First-principles data

| compound | symmetry | functional | nearest neighbours (Al–F) [Å] | nearest neighbours (Mg–F) [Å] |
|---|---|---|---|---|
| monoclinic MgAlF₅ | C2/c | r²SCAN | 1.77 | 1.91 |